Computed values

According to r2SCAN+rVV10 with HSE06 band edges, P42/nmc ZrO2(100) on P3121 AlAsO4(01-12) has a VBM of ZrO2 relative to AlAsO4 of 0.845 eV and a CBM of ZrO2 relative to AlAsO4 of 0.306 eV.

According to r2SCAN+rVV10 with HSE06 band edges, a trigonal Li2ZrF6(10-10)/SiO2(100) (P4_12_12) heterostructure has a VBM of Li2ZrF6 relative to SiO2 of -2.56 eV and a CBM of Li2ZrF6 relative to SiO2 of -1.13 eV.

According to r2SCAN+rVV10 with HSE06 band edges, a cubic Ge(100)/cubic BaSnO3(100) heterostructure has a VBM of Ge relative to BaSnO3 of 2.83 eV and a CBM of Ge relative to BaSnO3 of 0.917 eV.

According to r2SCAN+rVV10 with HSE06 band edges, a cubic SrO(100)/rhombohedral RbLaO2(10-14) heterostructure has a VBM of SrO relative to RbLaO2 of 0.188 eV and a CBM of SrO relative to RbLaO2 of 0.217 eV.